We ran PET-OMat-S (machine-learned potential) on Sr substituting for Ba in Ba2TiNbO6 (P4/mmm) (1 in 6) and found that its substitution energy E_sub is -0.13 eV.